* orthorhombic Fe1 Ni3 (Pmmn, orthorhombic), +1% isotropic strain within the (001) plane: PBE cell length a 4.099 Å, unit-cell edge length b 5.076 Å, cell length c 4.315 Å, mass per unit volume 8.579 g/cm^3, mean nearest-neighbour distance 2.496 Å, minimum first-shell distance around Ni 2.495 Å
* trigonal S2 Se2 Sn1 Ta1 (P3m1, trigonal), -0.8% isotropic strain within the (0001) plane: PBE+D3(BJ) cell length a 3.548 Å, cell length c 11.91 Å, mass per unit volume 6.670 g/cm^3, mean nearest-neighbour distance 2.563 Å, minimum first-shell distance around Sn 2.553 Å, longest Sn–neighbour distance in the first coordination sphere 2.655 Å
* tetragonal La1 Li1 O7 Sb2 (I-4m2, tetragonal): LDA cell length a 3.874 Å, cell length c 19.36 Å, mass per unit volume 5.732 g/cm^3, mean nearest-neighbour distance 2.022 Å, minimum first-shell distance around La 2.552 Å, longest La–neighbour distance in the first coordination sphere 2.739 Å
* orthorhombic N1 Te1 Zr2 (Pmm2, orthorhombic), +1.5% isotropic strain within the (100) plane: PBE cell length a 3.268 Å, unit-cell edge length b 3.485 Å, cell length c 6.654 Å, mass per unit volume 7.101 g/cm^3, mean nearest-neighbour distance 2.542 Å, minimum first-shell distance around Zr 2.371 Å